Calculated properties

| crystal | method | calculated least direct gap [eV] |
|---|---|---|
| antifluorite sodium oxide | HSE | 3.50 |